Calculated properties

When a free-standing 0.64 nm thick (001) film of TiSi2 [Fddd] (with a the shortest axis and c the longest, 3 atomic layers, with 5.1 N atoms/nm² adsorbed in an ordered layer on the top face, 300 K, current along [100]) is calculated with RPBE on rescaled r2SCAN geometries (remark: not checked against measurements), the ballistic conductance per width is 3.04 G₀/nm, the ballistic conductance per cross-sectional area is 0.365 ×10¹⁵ S/m², the ratio to the bulk's ballistic conductance per area is 0.551, the ratio to the bulk's conductivity (at the same constant relaxation time) is 0.319 and the ratio to the clean film's ballistic conductance (along the same crystal direction) is 0.587.

We ran r²SCAN on SiGe (F-43m) with Sb on 0.926% of the Si sites (2.2×10²⁰ cm⁻³) (ordered alloy, periodic array of neutral dopants, at the undoped r2SCAN lattice, site symmetry -43m) (remark: not checked against measurements) and found that its mean nearest-neighbor distance of Sb is 2.616 Å, its displacement of Sb from the lattice site is 0.00 Å and its mean nearest-neighbor distance of the replaced atom in the undoped host is 2.402 Å.

When the reactant complex of the gas-phase ligand exchange WOCl4 + SiH3N(CH3)2 → WO(N(CH3)2)Cl3 + SiH3Cl (singlet) is calculated with PW6B95-D3(BJ)//ωB97X-D3(BJ) (remark: not checked against measurements), the enthalpy at 298 K relative to the separated reactants is -61.8 kJ/mol.

When an adatom of O on free-standing monolayer WSi2N4 is calculated with dielectric-dependent range-separated hybrid r2SCAN, the most stable charge with Fermi level in mid gap is -1 e, the highest stable charge is 0.00 e and the lowest stable charge is -2 e.

We ran PBEsol ΔSCF on r2SCAN+rVV10 geometries on a surface Ir atom (bonded to 9 Ir, and to S of the adsorbate; 0.1 Å above the adsorbate-free surface's top heavy atom) beside intact adsorbed MeSH on clean Ir(111) (coverage 0.98 per nm²) (remark: its lab check passed, but had no case like this) and found that its core-level Ir 4f7/2 binding energy (from the Fermi level, calibrated to one measured line) is 60.68 eV and its core-level Ir 4f7/2 binding-energy shift (relative to the substrate's own line) is -0.12 eV.

We ran r2SCAN-D4//ωB97X-D3(BJ) on the gas-phase reaction Si(OCH3)3(CH2CH2CH3) + SiF(OH)(OSiH3)2 → Si(OCH3)2(CH2CH2CH3)(OSiF(OSiH3)2) + CH3OH (second reactant: a molecular model of a silanol beside a fluoride; surface modeled: silica) (remark: not checked against measurements) and found that its activation enthalpy at 298 K (from separated reactants, singlet path) is 45.3 kJ/mol.

We ran B2GP-PLYP-D3(BJ)//ωB97X-D3(BJ) on dissociative electron attachment to gas-phase SbF3 yielding SbF2⁻ + F (remark: not checked against measurements) and found that its thermochemical threshold energy at 0 K is 3.60 eV.

When germanium on a lattice site in trigonal Te (with the pure elements as reservoirs) is calculated with r2SCAN+rVV10 with HSE06 band edges (remark: an unsure finite-size correction; not checked against measurements), the formation energy with Fermi level in mid gap is 0.64 eV and the most stable charge with Fermi level in mid gap is -2 e.

We ran HSE06-D3(BJ)//r2SCAN+rVV10 on the reaction Zn* + 2 Cl* + 2 HCOOH(g) → Zn vacancy + Zn(HCOO)2(g) + 2 HCl(g) at a top Zn atom (originally bonded to 4 Cl) on δ-ZnCl2(100) surface (1.82 nm² cell) (remark: r2SCAN+rVV10 missed its lab check on which materials etch) and found that its overall reaction energy per atom removed is 3.56 eV.

When the gas-phase ion-pair formation e⁻ + BMe2(NH2) → BMe2⁺ + NH2⁻ + e⁻ is calculated with ωB97M-V//ωB97X-D3(BJ) (remark: not checked against measurements), the thermochemical threshold energy at 0 K is 11.07 eV.

We ran HSE06 ΔSCF on r2SCAN+rVV10 geometries on a surface Hf atom (bonded to 6 O, and to Cl of the adsorbate; 2.0 Å below the adsorbate-free surface's top heavy atom; one of 3 alike) beside the adsorbed product of the step O-H* + MoOCl4 → O-MoOCl3* + HCl on surface-hydroxylated m-HfO2(-111) (2.3 OH_t and 2.3 OH_br per nm²) (coverage 0.76 per nm²) (remark: its lab check passed, but had no case like this; its calibration, in a metal, may not carry over; the product may have lower forms; less sure for a transition metal in a compound) and found that its core-level Hf 4f7/2 binding energy (from the vacuum level of the adsorbate-free surface, calibrated to one measured line) is 21.56 eV.

When a substitutional fluorine impurity (F_O) in amorphous In-Ga-Zn-O of composition In:Ga:Zn = 5:1:3 (at an O site originally bonded to Ga at 1.88 Å, In at 2.16 Å, In at 2.18 Å, In at 2.23 Å, Fermi level at the conduction band minimum, against ½F2 and ½O2) is calculated with HSE06 (remark: a learned potential made the glass; not checked against measurements; one site in one model; includes a lasting rearrangement of the glass), the formation energy (charge -1) is 0.57 eV.